When W(CO)6 adsorbed on Si0.5Ge0.5(100), with OH on each dimer's Si and H on its Ge, on alternate sides of the row (coverage 0.82 per nm², intact) is calculated with r2SCAN+rVV10 (remark: one random arrangement of the alloy), the total Bader charge summed over the adsorbate atoms, net of nuclear charge is -0.04 e and the ΔE_vac on adsorption is 0.08 eV.
We ran rev-vdW-DF2 on CCHC(O)CHC on Rh(211) and found that its q_Bader(ads) is -0.84 e, its Δφ on adsorption at 1.07 nm² per adsorbate is 0.48 eV and its highest-frequency harmonic mode of the adsorbate is 2990 1/cm.